Computed values

With r2SCAN, we obtain for BaMgSnWO6 (space group R3m) an energy of formation of -2.5 eV/atom. With r2SCAN, we obtain for KInSe$_2$ (space group Pbca) an energy of formation of -1.1 eV/atom. With r2SCAN, we obtain for MgSn3Sb4 (space group Pm-3m) an energy of formation of 0.0 eV/atom. Calculations on Nb$_2$Mo$_3$O$_{14}$ (space group P2$_1$/m) with r²SCAN+U yield an energy of formation of -2.3 eV/atom. Calculations on Rb$_3$CuTiS$_4$ (space group C222$_1$) with HSE06 yield an energy of formation of -1.3 eV/atom. With r2SCAN, we obtain for ordered Sn$_{0.5}$Ge$_{0.5}$ (space group R$\bar{3}$m) an energy of formation of 0.0 eV/atom. With r2SCAN, we obtain for BeSiS3 (space group P42/mnm) an energy of formation of -0.9 eV/atom. Calculations on Ti$_8$CN$_7$ (space group Fm$\bar{3}$m) with r2SCAN yield an energy of formation of -1.8 eV/atom. Calculations on ScNb$_5$C$_6$ (space group C2/m) with PBEsol yield an energy of formation of -0.7 eV/atom. Experiment gives Rh2O3 (phase not stated) a formation enthalpy of -91.5 kcal/mol (298 K). Calculations on Rh$_2$O$_3$ (space group Ia$\bar{3}$) with r2SCAN yield an energy of formation of -0.8 eV/atom. With r2SCAN, we obtain for Na2W2O5N (space group P4/mmm) an energy of formation of -2.0 eV/atom. With r2SCAN, we obtain for V2RhIr (space group Amm2) an energy of formation of -0.5 eV/atom. Calculations on V$_4$O$_9$ (space group C2/c) with r²SCAN+U yield an energy of formation of -2.3 eV/atom. With r²SCAN+D4, we obtain for Y3C4I2 (space group C2/m) an energy of formation of -0.8 eV/atom. Calculations on CaTa$_2$O$_4$ (space group Pbcn) with HSE06 yield an energy of formation of -2.7 eV/atom. With r²SCAN+rVV10, we obtain for CaZn2Sb2 (space group P-3m1) an energy of formation of -0.6 eV/atom. With r2SCAN, we obtain for Ag2InAlTe4 (space group I-4) an energy of formation of -0.4 eV/atom. Calculations on LiInP2 (space group P-421m) with r²SCAN+rVV10 yield an energy of formation of -0.4 eV/atom. Calculations on AgSbSe (space group Pnma) with r²SCAN+rVV10 yield an energy of formation of -0.1 eV/atom. With HSE06+D3, we obtain for ZnAl$_2$SnAs$_4$ (space group I$\bar{4}$) an energy of formation of -0.4 eV/atom. Calculations on BaHfN$_2$ (space group P4/nmm) with HSEsol yield an energy of formation of -1.5 eV/atom. With r²SCAN+rVV10, we obtain for ScIn$_2$S$_4$ (space group Imma) an energy of formation of -1.2 eV/atom. Calculations on MnFe2B4 (space group Immm) with r2SCAN yield an energy of formation of -0.3 eV/atom. With r²SCAN+rVV10, we obtain for half-Heusler LiCdSb an energy of formation of -0.5 eV/atom. In the lab, NaBO2 (R-3c) shows a formation enthalpy of -977 kJ/mol (298 K). Calculations on NaBO$_2$ (space group I$\bar{4}$2d) with HSE06 yield an energy of formation of -2.3 eV/atom. With r2SCAN, we obtain for YAl$_3$O$_6$ (space group Cmcm) an energy of formation of -3.4 eV/atom. With r2SCAN, we obtain for Ru2MnGe (space group Fm-3m) an energy of formation of -0.4 eV/atom. With r2SCAN, we obtain for PbHfO$_3$ (space group R$\bar{3}$) an energy of formation of -2.7 eV/atom. When NiS (millerite, R3m) is measured, the formation enthalpy is -82 kJ/mol (298.15 K). With r2SCAN, we obtain for NiS (space group F-43m) an energy of formation of -0.4 eV/atom. With r2SCAN, we obtain for Ba2Hf2Ge3O12 (space group P21) an energy of formation of -2.8 eV/atom. Calculations on Mg2HfZr3N6 (space group P63/mmc) with r2SCAN yield an energy of formation of -1.7 eV/atom. Calculations on Tl$_2$Sb$_2$O(PO$_4$)$_2$ (space group Cm) with r2SCAN yield an energy of formation of -1.8 eV/atom.